HSE (32% exact exchange) gives the S center in Al₃₆Ga₁₂N₄₈ an energy over the unstrained binaries of 8 meV per cation. HSE (32% exact exchange) gives the S center in Al₄₀Ga₈N₄₈ an energy over the unstrained binaries of 6 meV per cation. HSE (32% exact exchange) predicts that the Ge center in Al₃₄Ga₁₄N₄₈ has an energy over the unstrained binaries of 9 meV per cation. HSE (32% exact exchange) gives C in Al40Ga4In4N48 an energy over the unstrained binaries of 53 meV per cation.